Computed values

| Crystal | Space group | Case | Method | Remark | Isotropic ³¹P hyperfine coupling a [MHz] | Axial ³¹P hyperfine coupling b (A∥ = a + 2b) [MHz] |
|---|---|---|---|---|---|---|
| zinc-blende indium phosphide | F-43m, no. 216 | indium on the phosphorus site, charge +2, spin 1, about C3v symmetry, nucleus: P with 4 In at 2.54 to 2.59 Å, 3.99 Å from the atom with the most spin, mean of 3 alike | PBEsol on HSE06 geometries | the ground state is unsure; the isotropic part lacks core polarization; in a test radical the isotropic part was over 25% off the all-electron value | 24.0 | 7.77 |
| cubic gallium phosphide | - | sulfur-vacancy pair (S_{P}–V_{Ga}), charge -1, spin 1/2, about Cs symmetry, nucleus: P with 4 Ga at 2.36 to 2.41 Å, 3.98 Å from the atom with the most spin, mean of 2 alike | r²SCAN on HSE06 geometries | the isotropic part lacks core polarization | 42.2 | 15.3 |